| Crystal | Case | Method | Quadrupole coupling eQVzz/h of ¹⁷O [MHz] | Net spin on the atom (in its Voronoi cell) [electrons] |
|---|---|---|---|---|
| alpha-quartz O<sub>2</sub>Si | C<sub>O</sub>–Ga<sub>Si</sub> center, charge 0, spin 1/2, about C1 symmetry, nucleus: O with 2 Si at 1.61 Å, 2.8 Å from the atom with the most spin | r2SCAN on HSE06 geometries | -4.18 | 0.015 |
| baddeleyite-type HfO<sub>2</sub> | Ru<sub>Hf</sub> defect, charge +2, spin 1, about C1 symmetry, nucleus: O with 1 Ru at 2.11 Å, 3 Hf at 2.21 to 2.29 Å and 2 O at 2.38 to 2.39 Å, 2.11 Å from the atom with the most spin | r2SCAN on HSE06 geometries | -6.77 | -0.025 |